First-principles data

Sr3GeO5 [No. 108]; G₀W₀@r2SCAN; calculated excess of the least direct gap over the band gap by G0W0, before the exciton: 0.02 eV
monoclinic ZrO2; G₀W₀@r2SCAN; calculated excess of the least direct gap over the band gap by G0W0, before the exciton: 0.05 eV